Zn-doped polar orthorhombic Hf0.5Zr0.5O2 (Pca2₁) with Zn on 3.12% of cation sites and charge-compensating vacancies on 1.56% of O sites, (111) film, in-plane biaxial strain -2%, a single quasi-random Zr16Hf15ZnO63 configuration; r²SCAN+rVV10; mean net Bader charge of Zn 1.38 e